We ran DD-RSH-CAM on K(i) in Bi3SbTe6 [R-3m] (an ordered alloy) and found that its closest potassium–tellurium distance, charge state +1 is 3.14 Å.